First-principles data

the reaction Ru(cod)(CO)2* → Ru(CO)2* + cod* on Ru(0001) (cod: 1,5-cyclooctadiene) was studied in rev-vdW-DF2 (remark: a much lower path may exist; DFT didn't follow the whole path; the saddle is mainly another motion than the bond's breaking), where its TS Ru···C distance (bond cleavage) equals 2.58 Å, its ν$_{imag}$ of the transition state (magnitude, slab frozen) equals 47 cm-1, its net Bader charge of the adsorbate at the transition state equals -0.57 e and its ΔZPE‡ (forward) equals -0.15 eV.